formula & symmetry & theory & remark & energy of mixing from Al2AsSb and Al2PSb in the I-42d structure [meV/atom] \\
\hline
Al$_8$AsP$_3$Sb$_4$ & C2, #5 & vdW-DF3-opt2 & doubtful: it includes the strain energy of another functional's geometry & 1.454 \\